Simulation summary

| formula | space group | functional | result |
|---|---|---|---|
| BaAg$_{2}$VSeS$_{3}$ | P1, no. 1 | DFT (r2SCAN) | root-mean-square displacement of vanadium atoms along a at 298 K 0.113 angstrom; V rms displacement from equilibrium along b, ⟨u_b²⟩^(1/2), at 298 K 0.111 angstrom; √⟨u_c²⟩ of V at 298 K 0.113 angstrom; root-mean-square displacement of selenium atoms along a at 298 K 0.128 angstrom; Se rms displacement from equilibrium along b, ⟨u_b²⟩^(1/2), at 298 K 0.138 angstrom; √⟨u_c²⟩ of Se at 298 K 0.126 angstrom |
| LaBiV$_{2}$O$_{8}$ | I$\bar{4}$m2, no. 119 | DFT (r2SCAN) | √⟨u_c²⟩ of La at 298 K 0.068 angstrom; rms displacement of La perpendicular to c at 298 K 0.082 angstrom; √⟨u_c²⟩ of Bi at 298 K 0.088 angstrom; rms displacement of Bi perpendicular to c at 298 K 0.116 angstrom; √⟨u_c²⟩ of V at 298 K 0.062 angstrom; rms displacement of V perpendicular to c at 298 K 0.086 angstrom |